According to r2SCAN, InGaO3 [Pna21] has a bulk modulus of 157 GPa.